Simulation summary

formula & system & functional & remark & EA (positive polar face) [eV] & electron affinity of the negative polar surface [eV] & computed bandgap (counting any surface states) [eV] \\
\hline
isolated slab with 6 metal-atom layers built from bulk ferroelectric Pca21 Hf$_{0.5}$Zr$_{0.5}$O$_{2}$ in the (001) orientation & slab with 2 NH$_{3}$ taken up per side in a 26 Å² cell, c as the polar axis, Hf planes alternating with Zr planes, positive/negative faces defined as cut & HSE06 on r2SCAN+rVV10 geometries & not checked against measurements; the lowest empty level may be a vacuum state; the film left that phase as it relaxed, and what it became depends on the search; sensitive to the arrangement of H; the k-mesh can miss a band edge & 0.54 & 1.75 & 3.87 \\